{"formula": "Ti₂Cu₃Ru", "sg": "Cmmm, orthorhombic", "xc": "BEEF-vdW", "calculated bandgap [eV]": 0.00}